Calculated properties

At the DFT-PBEsol level, lanthanum orthotellurate (P2₁2₁2₁) shows a net spin moment of 0.00 Bohr magnetons per atom.

According to r2SCANh, Ca₁₆Ti₁₅TeO₄₈ (P1) has a cell volume per atom of 11.3 Å³/atom.

At the r2SCAN+rVV10 level, Ra₃SnO (Pm-3m) shows a theoretical density of 7.63 g/cc, a signed distance to the hull of all other phases (positive above) of -45 meV atom⁻¹, a cohesive energy (E_coh) of 3.74 eV atom⁻¹ and a D(EF) of 0.02 per eV per atom.

According to DFT-r2SCAN, a Vac_N[0] center in TiNb₇N₁₂ (Pmm2) (N-rich) has a formation energy E_f of 1.10 eV.

According to DFT-r2SCAN, CaZnGe₂N₄ (I-4) has a cell volume per atom of 12.5 Å³/atom.

At the DFT-r2SCAN level, NaNbSiO₅ (P2₁/c) shows a ΔEf of -2.86 eV atom⁻¹.

At the DFT-r2SCAN level, TiV2C3 (C2/m) shows an incompressibility of 302 GPa.

At the DFT-r2SCAN level, hafnium(IV) nitride (P2/c) shows a theoretical density of 10.65 g/cc, a signed distance to the hull of all other phases (positive above) of 84 meV atom⁻¹ and a cohesive energy (E_coh) of 7.25 eV atom⁻¹. In experiments on Hf3N4 (cubic (c-Hf3N4), I-43d), the density is 13.06 g/cm³.

According to DFT-r2SCAN, Sc2TaC2H2 (R-3m) has a mean specific surface energy of the Wulff polyhedron of 0.96 J m-2, a Wulff area fraction of the main facet family of 52 %, a flatness of the minimum-surface-energy crystal shape of 2.67, an elongation of the crystal's equilibrium form of 1, a degree of sphericity of the equilibrium crystal habit of 0.72 and a formation energy of a 5-nanometer particle of -0.726 eV atom⁻¹.

At the r2SCAN+rVV10 level, Na₁₆Hg₃Te₈ (I4/mmm) shows a cell volume per atom of 29.8 Å³/atom.

According to HSE06, as a correction to r2SCAN+rVV10, the (110) surface of Li3Ba3LaSm2O9 (C2221) (remark: 4f levels left out) has an ionisation energy calculated with HSE06 of 4.45 eV and an EA (HSE06) of 0.06 eV.

According to DFT-HSE06, NiAs-type magnesium selenide has a calculated direct gap Eg^dir of 3.38 eV and a calculated Eg (with SOC) of 3.21 eV. Measurements on MgSe (zincblende, F-43m) find a band gap of 4.0 eV.